AlCuF6 [R-3, #148], (11-20)-oriented surface, 9.7 Å slab / LDA+U / electron affinity 9.78 eV
V4Hg3ZnO14 [C2, #5] / DFT-PBEsol (remark: doubtful: the cell and its end members may not have kept one structure) / energy of mixing from Zn2V2O7 and Hg2V2O7 in the C2/m structure 5.006 meV/atom